Computed values

| Crystal | Space group | Theory | Result |
|---|---|---|---|
| orthorhombic FeHf2LaN4 | Cmcm | r2SCAN | lanthanum 5d occupation number per atom 1.5; centre of gravity of the occupied La 5d states with respect to the Fermi energy -3.97 eV; lanthanum 4f occupation number per atom 0.3; centre of gravity of the occupied La 4f states with respect to the Fermi energy -2.69 eV; iron 3d occupation number per atom 6.5; centre of gravity of the occupied Fe 3d states with respect to the Fermi energy -2.74 eV |
| monoclinic CuO16W4Zn3 | P2 | r²SCAN+U | copper 3d occupation number per atom 9.1; occupied Cu 3d band center relative to the valence band maximum -3.43 eV; zinc 3d occupation number per atom 9.9; occupied Zn 3d band center relative to the valence band maximum -4.28 eV; tungsten 5d occupation number per atom 3.0; occupied W 5d band center relative to the valence band maximum -4.42 eV |
| La3Ru2Au | P4/mmm | r2SCAN | lanthanum 5d occupation number per atom 2.2; centre of gravity of the occupied La 5d states with respect to the Fermi energy -2.21 eV; lanthanum 4f occupation number per atom 0.2; centre of gravity of the occupied La 4f states with respect to the Fermi energy -1.56 eV; ruthenium 4d occupation number per atom 7.4; centre of gravity of the occupied Ru 4d states with respect to the Fermi energy -1.66 eV |
| Pd8GaSn2 | Immm | r2SCAN | palladium 4d occupation number per atom 9.4; centre of gravity of the occupied Pd 4d states with respect to the Fermi energy -2.85 eV; gallium 4s occupation number per atom 1.2; centre of gravity of the occupied Ga 4s states with respect to the Fermi energy -6.84 eV; gallium 4p occupation number per atom 2.0; centre of gravity of the occupied Ga 4p states with respect to the Fermi energy -3.79 eV |
| tetragonal Ba8Bi5F | I-4 | r²SCAN+rVV10 | barium 5p occupation number per atom 6.0; occupied Ba 5p band center relative to the valence band maximum -13.82 eV; bismuth 6s occupation number per atom 1.8; occupied Bi 6s band center relative to the valence band maximum -9.55 eV; bismuth 6p occupation number per atom 4.8; occupied Bi 6p band center relative to the valence band maximum -1.06 eV |
| MgS | R3m | r2SCAN | sulfur 3p occupation number per atom 5.5; occupied S 3p band center relative to the valence band maximum -1.30 eV |
| AcTaON2 | P1 | r2SCAN | actinium 6d occupation number per atom 1.1; occupied Ac 6d band center relative to the valence band maximum -3.15 eV; actinium 5f occupation number per atom 0.4; occupied Ac 5f band center relative to the valence band maximum -2.57 eV; tantalum 5d occupation number per atom 2.5; occupied Ta 5d band center relative to the valence band maximum -3.74 eV |
| monoclinic Ca3In7Pd4 | C2/m | r2SCAN | palladium 4d occupation number per atom 9.4; centre of gravity of the occupied Pd 4d states with respect to the Fermi energy -3.12 eV; indium 5s occupation number per atom 1.2; centre of gravity of the occupied In 5s states with respect to the Fermi energy -5.66 eV; indium 5p occupation number per atom 2.3; centre of gravity of the occupied In 5p states with respect to the Fermi energy -2.81 eV |
| orthorhombic RuSn2Y5 | Pnma | r2SCAN | tin 5p occupation number per atom 3.3; centre of gravity of the occupied Sn 5p states with respect to the Fermi energy -2.03 eV |
| tetragonal Mg2NiSn2 | I4_1/amd | r2SCAN | nickel 3d occupation number per atom 9.0; centre of gravity of the occupied Ni 3d states with respect to the Fermi energy -1.96 eV; tin 5s occupation number per atom 1.7; centre of gravity of the occupied Sn 5s states with respect to the Fermi energy -7.32 eV; tin 5p occupation number per atom 3.3; centre of gravity of the occupied Sn 5p states with respect to the Fermi energy -2.70 eV |
| orthorhombic InRh6Y5 | Immm | r2SCAN | yttrium 4d occupation number per atom 2.0; centre of gravity of the occupied Y 4d states with respect to the Fermi energy -2.72 eV; rhodium 4d occupation number per atom 8.4; centre of gravity of the occupied Rh 4d states with respect to the Fermi energy -2.54 eV; indium 5s occupation number per atom 1.1; centre of gravity of the occupied In 5s states with respect to the Fermi energy -6.54 eV |
| orthorhombic Cu2Pd3Y3 | Cmcm | r2SCAN | yttrium 4d occupation number per atom 2.0; centre of gravity of the occupied Y 4d states with respect to the Fermi energy -2.33 eV; palladium 4d occupation number per atom 9.4; centre of gravity of the occupied Pd 4d states with respect to the Fermi energy -3.23 eV; copper 3d occupation number per atom 9.7; centre of gravity of the occupied Cu 3d states with respect to the Fermi energy -3.11 eV |
| cubic Ca6HNSn2 | Fm-3m | r2SCAN | tin 5s occupation number per atom 1.7; occupied Sn 5s band center relative to the valence band maximum -6.61 eV; tin 5p occupation number per atom 4.5; occupied Sn 5p band center relative to the valence band maximum -1.14 eV; nitrogen 2p occupation number per atom 4.9; occupied N 2p band center relative to the valence band maximum -2.61 eV |
| orthorhombic B3Ba5CNO9 | C222_1 | r2SCAN | oxygen 2p occupation number per atom 5.2; occupied O 2p band center relative to the valence band maximum -2.25 eV; nitrogen 2p occupation number per atom 3.7; occupied N 2p band center relative to the valence band maximum -4.17 eV |
| tetragonal NiPtRh2 | P4/mmm | r2SCAN | nickel 3d occupation number per atom 8.7; centre of gravity of the occupied Ni 3d states with respect to the Fermi energy -2.26 eV; rhodium 4d occupation number per atom 8.2; centre of gravity of the occupied Rh 4d states with respect to the Fermi energy -2.92 eV; platinum 5d occupation number per atom 8.9; centre of gravity of the occupied Pt 5d states with respect to the Fermi energy -3.99 eV |
| triclinic FeMo3S4 | P-1 | r2SCAN | iron 3d occupation number per atom 6.4; occupied Fe 3d band center relative to the valence band maximum -3.50 eV; molybdenum 4d occupation number per atom 5.2; occupied Mo 4d band center relative to the valence band maximum -2.70 eV; sulfur 3p occupation number per atom 4.6; occupied S 3p band center relative to the valence band maximum -4.29 eV |
| AgPSe | Pnma | r2SCAN | silver 4d occupation number per atom 9.8; centre of gravity of the occupied Ag 4d states with respect to the Fermi energy -4.38 eV; phosphorus 3p occupation number per atom 3.3; selenium 4p occupation number per atom 4.6; centre of gravity of the occupied Se 4p states with respect to the Fermi energy -3.48 eV |
| orthorhombic LaSbSn | Cmcm | r²SCAN+rVV10 | lanthanum 5d occupation number per atom 2.3; lanthanum 4f occupation number per atom 0.2; centre of gravity of the occupied La 4f states with respect to the Fermi energy -1.52 eV; tin 5s occupation number per atom 1.5; centre of gravity of the occupied Sn 5s states with respect to the Fermi energy -6.90 eV; tin 5p occupation number per atom 2.5 |
| tetragonal AuScTe2 | P-42_1m | r²SCAN+rVV10 | tellurium 5p occupation number per atom 4.6; occupied Te 5p band center relative to the valence band maximum -3.34 eV |
| orthorhombic Mn4Ni5Si3 | Amm2 | r2SCAN | manganese 3d occupation number per atom 5.6; centre of gravity of the occupied Mn 3d states with respect to the Fermi energy -3.19 eV; nickel 3d occupation number per atom 8.9; centre of gravity of the occupied Ni 3d states with respect to the Fermi energy -2.45 eV; silicon 3p occupation number per atom 3.3; centre of gravity of the occupied Si 3p states with respect to the Fermi energy -4.81 eV |
| orthorhombic CHfTi2 | Cmmm | r2SCAN | hafnium 5d occupation number per atom 3.0; centre of gravity of the occupied Hf 5d states with respect to the Fermi energy -1.69 eV; titanium 3d occupation number per atom 2.8; centre of gravity of the occupied Ti 3d states with respect to the Fermi energy -1.46 eV; carbon 2p occupation number per atom 3.4; centre of gravity of the occupied C 2p states with respect to the Fermi energy -3.27 eV |
| orthorhombic GaNi4Zn3 | Pmma | r2SCAN | nickel 3d occupation number per atom 9.0; centre of gravity of the occupied Ni 3d states with respect to the Fermi energy -1.90 eV; zinc 3d occupation number per atom 10; centre of gravity of the occupied Zn 3d states with respect to the Fermi energy -7.52 eV; gallium 4s occupation number per atom 1.4; centre of gravity of the occupied Ga 4s states with respect to the Fermi energy -7.70 eV |
| monoclinic Ni3Sn4 | C2/m | r2SCAN | nickel 3d occupation number per atom 8.9; centre of gravity of the occupied Ni 3d states with respect to the Fermi energy -2.04 eV; tin 5s occupation number per atom 1.5; centre of gravity of the occupied Sn 5s states with respect to the Fermi energy -7.53 eV; tin 5p occupation number per atom 2.7; centre of gravity of the occupied Sn 5p states with respect to the Fermi energy -3.66 eV |
| monoclinic In2Te6Y3 | C2/m | r²SCAN+rVV10 | yttrium 4d occupation number per atom 1.9; indium 5s occupation number per atom 1.7; centre of gravity of the occupied In 5s states with respect to the Fermi energy -3.57 eV; indium 5p occupation number per atom 1.3; tellurium 5s occupation number per atom 1.7; centre of gravity of the occupied Te 5s states with respect to the Fermi energy -10.88 eV |